crystal	case	theory	remark	initial-state O 1s binding-energy shift (relative to its element's mean in the defect-free film) [eV]	initial-state O 1s binding-energy shift (relative to the same atom without the defect) [eV]
melt-quenched amorphous InGaZnO4 (quench rate 270 K/ps)	O atom (bonded to 1 In and 3 Zn; 2.67 Å from the defect) at an O vacancy holding two H (charge 0; as two H on metals; the missing O was bonded to 1 In, 1 Ga and 2 Zn; nearest metals Ga at 1.8 Å, Zn at 2.0 Å, In at 2.2 Å, Zn at 2.3 Å and In at 3.6 Å)	r2SCAN meta-GGA	not checked against measurements; a learned potential made the glass; with the core hole its sign may differ	0.22	0.27